First-principles data

crystal; symmetry; functional; TDDFT absorption depth at 30.4 nm [nm]; TDDFT absorption depth at 58.4 nm [nm]; R(30.4 nm) from TDDFT [%]; R(58.4 nm) from TDDFT [%]
Os2TiAl; Fm-3m; DFT-r2SCAN; 11.6; 7.2; 1.57; 20.3